First-principles data

[HSE06+SOC] defect chalcopyrite HgGa2Te4 (#82), mobile electrons: absolute Seebeck coefficient S(T = 300 K) at doping level N = 1e+18 cm⁻³ = -371 μV/K, absolute Seebeck coefficient S(T = 300 K) at doping level N = 1e+19 cm⁻³ = -194 μV/K, absolute Seebeck coefficient S(T = 300 K) at doping level N = 1e+20 cm⁻³ = -74 μV/K
[r2SCAN] PbZr3O4F6 (#225), at 300 K: median MFP of heat-carrying phonons = 6.5 nm, median group speed of heat-conducting phonon modes = 2.3 km s⁻¹, τ_median of heat-conducting phonons = 2.5 ps
[r2SCAN+SOC] ordered GeTe0.8Se0.2 (#12), valence-band holes (remark: The undoped crystal's own electrons and holes change the coefficient by 10 μV/K or more up to 10¹⁸ per cm³ at 300 K, up to 10¹⁹ at 600 K and up to 10²⁰ at 900 K, and the second set's often at heavier doping and lower temperature too. Those values hang on the gap, and on giving electrons and holes the same relaxation time. r2SCAN usually makes a gap too narrow. HSE06 gives these bands a gap of 0.28 eV): maximum power factor per unit relaxation time (PF/τ) for Seebeck magnitudes ≥ 100 μV/K at 300 K = 8.0 ×10¹⁰ W/(m K² s), maximum power factor per unit relaxation time (PF/τ) for Seebeck magnitudes ≥ 100 μV/K at 600 K = 77 ×10¹⁰ W/(m K² s)
[r2SCAN+SOC] HfS2 (#166), valence-band holes (remark: The undoped crystal's own electrons and holes change the coefficient by 10 μV/K or more up to 10¹⁸ per cm³ at 900 K, and the second set's often at heavier doping and lower temperature too. Those values hang on the gap, and on giving electrons and holes the same relaxation time. r2SCAN usually makes a gap too narrow. HSE06 gives these bands a gap of 1.75 eV): (S²σ/τ)_max at T = 300 K = 16 ×10¹⁰ W/(m K² s), (S²σ/τ)_max at T = 600 K = 36 ×10¹⁰ W/(m K² s), (S²σ/τ)_max at T = 900 K = 61 ×10¹⁰ W/(m K² s)
[r2SCAN+rVV10 and r2SCAN] CH3Cl3Te (#14): electron Fröhlich coupling constant = 3.68, polaronic binding energy of a conduction electron = 104 meV, polaron mass for electrons = 3.1 m0, hole Fröhlich parameter α_h = 6.08, mean energy of the longitudinal polar phonons = 27 meV
[r2SCAN+U] Ag2NiGaF7 weberite (remark: has imaginary modes): softest phonon mode frequency (negative if unstable) = -23 1/cm, highest lattice vibrational frequency = 598 1/cm
[r2SCAN and r2SCAN+rVV10] LaPS4 (#142): highest polar LO phonon frequency = 584 1/cm
[r2SCAN+rVV10] CsMgCl3 (P63/mmc) (remark: without LO-TO splitting): maximum zone-center phonon frequency (no LO-TO splitting) = 389 1/cm